Computed values

r2SCAN predicts that monoclinic Mg2CuN2 (C2/m) has an average Cu-site bond length (3 nearest neighbors) of 1.934 Å.